{"formula": "4H-ZnS", "sg": "P63mc", "case": "+1.6% biaxial strain in the (0001) plane, other dimensions held", "xc": "PBEsol", "mean distance to the nearest neighbour [Å]": 2.340, "shortest distance from S to its first shell of neighbours [Å]": 2.337, "longest distance from S to its first shell of neighbours [Å]": 2.348}